We ran r2SCAN with HSE06 band edges on F on O's site in LaRhO3 (Pnma) (site 8d at 0.2 0.55 0.7) (remark: further charges may be stable) and found that its zero-phonon line energy E_ZPL for capture of a hole by the defect with charge 0 is 1.58 eV, its E_rel (h⁺ capture at q = 0) is 0.32 eV, its avg. phonon energy (h⁺ capture at q = 0) is 45 meV, its HR factor S, lower limit (h⁺ capture, charge state 0) is 7.2, its classical NMP hole-capture barrier (initial charge state 0) is 1.21 eV and its PL peak position for radiative hole capture by the 0 charge state is 1.25 eV. We ran DFT-r2SCAN on electron self-trapping in Bi3Ga5O12 (Ia-3d) and found that its stabilisation energy of the self-trapped state is 0.34 eV, its level position below the CBM is 1.63 eV and its distortion energy E_dist is 1.29 eV.